{"formula": "Cd1 Hg1 Se1 Te1", "sg": "R3m", "case": "interstitial Ag", "xc": "r2SCAN+rVV10", "E_b of one added Ag atom [eV]": -1.24, "relaxation volume Ω_rel of an interstitial silver atom [Å3]": 15.8, "total magnetic moment of the cell with one extra Ag atom relative to the pristine cell [Bohr magnetons]": 0.00}
{"formula": "B3 Hf2", "sg": "Cmcm", "case": "interstitial Ag", "xc": "r2SCAN", "remark": "with one B atom pushed out of its site, with the framework broken", "E_b of one added Ag atom [eV]": -6.02}
{"formula": "D022 TiAl₃", "case": "interstitial Ag", "xc": "r2SCAN", "remark": "with the framework broken", "E_b of one added Ag atom [eV]": -2.42}
{"formula": "Zr2AlC MAX phase", "sg": "P63/mmc", "case": "interstitial Ag", "xc": "r2SCAN", "E_b of one added Ag atom [eV]": 0.54, "relaxation volume Ω_rel of an interstitial silver atom [Å3]": 9.1, "total magnetic moment of the cell with one extra Ag atom relative to the pristine cell [Bohr magnetons]": 0.00}
{"formula": "wurtzite CdTe", "case": "interstitial Ag", "xc": "r2SCAN+rVV10", "remark": "may include the filling of a band", "E_b of one added Ag atom [eV]": -1.66}
{"formula": "MgCd3Te4", "sg": "Amm2", "case": "interstitial Ag", "xc": "r2SCAN+rVV10", "remark": "may include the filling of a band", "E_b of one added Ag atom [eV]": -1.87}
{"formula": "Cd3 Se4 Te1 Zn2", "sg": "Imm2", "case": "interstitial Ag", "xc": "r2SCAN", "remark": "may include the filling of a band", "E_b of one added Ag atom [eV]": -1.93}
{"formula": "As3 Mg2 P1 Sn2", "sg": "C2", "case": "interstitial Ag", "xc": "r2SCAN", "remark": "may include the filling of a band", "E_b of one added Ag atom [eV]": -1.85}
{"formula": "zinc-blende CdS", "sg": "F-43m", "case": "interstitial Ag", "xc": "r2SCAN", "E_b of one added Ag atom [eV]": -2.05, "relaxation volume Ω_rel of an interstitial silver atom [Å3]": 21.9, "total magnetic moment of the cell with one extra Ag atom relative to the pristine cell [Bohr magnetons]": 0.00}
{"formula": "NaMg4P3", "sg": "R-3m", "case": "interstitial Ag", "xc": "r2SCAN", "E_b of one added Ag atom [eV]": -1.59, "relaxation volume Ω_rel of an interstitial silver atom [Å3]": 11.0, "total magnetic moment of the cell with one extra Ag atom relative to the pristine cell [Bohr magnetons]": 1}
{"formula": "Ba2 Hf3 O8", "sg": "C2/m", "case": "interstitial Ag", "xc": "r2SCAN", "E_b of one added Ag atom [eV]": -3.61, "relaxation volume Ω_rel of an interstitial silver atom [Å3]": 12.5, "total magnetic moment of the cell with one extra Ag atom relative to the pristine cell [Bohr magnetons]": 1}
{"formula": "H-type La2Si2O7", "sg": "P-1", "case": "interstitial Ag", "xc": "r2SCAN", "E_b of one added Ag atom [eV]": -4.22, "relaxation volume Ω_rel of an interstitial silver atom [Å3]": 27.3, "total magnetic moment of the cell with one extra Ag atom relative to the pristine cell [Bohr magnetons]": 1}
{"formula": "Ca1 F6 Si1", "sg": "Fm-3m", "case": "interstitial Ag", "xc": "r2SCAN", "E_b of one added Ag atom [eV]": -3.31, "relaxation volume Ω_rel of an interstitial silver atom [Å3]": 9.0, "total magnetic moment of the cell with one extra Ag atom relative to the pristine cell [Bohr magnetons]": 1}
{"formula": "Ca2 Ni1 P2 Pt1", "sg": "Pmc2₁", "case": "interstitial Ag", "xc": "r2SCAN", "E_b of one added Ag atom [eV]": -1.73, "relaxation volume Ω_rel of an interstitial silver atom [Å3]": 13.2, "total magnetic moment of the cell with one extra Ag atom relative to the pristine cell [Bohr magnetons]": 0.00}
{"formula": "Cd1 Se4 Zn3", "sg": "P-43m", "case": "interstitial Ag", "xc": "r2SCAN", "remark": "may include the filling of a band", "E_b of one added Ag atom [eV]": -2.58}